First-principles data

N$_{2}$O on Rh(111) + 2.5 Me-amd/nm² precoverage (1.57 nm² cell, Me-amd: N,N'-dimethylacetamidinate) was studied in optB88-vdW//rev-vdW-DF2 (remark: the same calculation in rev-vdW-DF2 missed its lab check on clean surfaces; the clean surface's cell may differ in width), where its change in adsorption energy from the clean surface (positive if weaker) equals -0.42 eV. Within r2SCAN+rVV10//rev-vdW-DF2, Ru(CH$_{2}$CHCHCH$_{2}$)(ads) on O-precovered Ru(10$\bar{1}$5) with an O areal density of 8.9 × 10^14 cm⁻² (slab cell with a surface area of 1.35 nm²) (remark: the same calculation in rev-vdW-DF2 missed its lab check on clean surfaces; the layer rearranges into a higher form than its reference, and a lower one may exist; the search may have missed a lower arrangement of the layer; it binds differently on the clean surface) is found to have a change in adsorption energy from the clean surface (positive if weaker) of 1.62 eV. Within optB88-vdW//rev-vdW-DF2, Si atom adsorbed on Mo(110) at a Si precoverage of 11.4 nm⁻² (slab cell with a surface area of 1.75 nm²) (remark: the same calculation in rev-vdW-DF2 missed its lab check on clean surfaces; the clean surface's cell may differ in width) is found to have a change in adsorption energy from the clean surface (positive if weaker) of 0.41 eV.